When InAlGe2 (P4/mmm) is calculated with r²SCAN, the D(E) averaged from about 0.2 eV below to about 0.2 eV above EF is 0.375 states/eV per atom, the average band velocity magnitude at EF is 11.02 10⁵ m/s, the isotropically averaged Drude plasma energy is 8.773 eV, the Drude ħω_p (ab-plane component) is 9.920 eV, the intraband plasma frequency ωp (E ∥ c) is 5.837 eV and the mean ρ0 × λ over crystal directions is 8.595 10⁻¹⁶ Ω m². When strontium scandate (Ama2) is calculated with SevenNet-0 (machine-learned potential), the formation energy per atom is -3.2 eV/atom.